Simulation summary

r2SCAN+rVV10 on rev-vdW-DF2 geometries run on bare Cu(111), ordered monolayer of the thiol C6H5F9S (R-SH → RS* + ½ H2, R = 1H,1H,2H,2H-perfluorohexyl), 2.6 molecules per nm², 1 per cell (remark: not checked against measurements; without the metal adatoms that real thiolates bind) finished: average reaction energy per adsorbate (uncoated surface and gas as reference, negative = favourable) = -1.72 eV